At the HSE06@PBE level, the (11-20) surface of YSeH in P-6m2 (3.8 Å thick layer) shows an E_vac − E_CBM of 4.2 eV. At the HSEsol level, a 2D sheet of BiSb3Te4Se2 (remark: doubtful) shows an E_vac − E_CBM of 4.4 eV.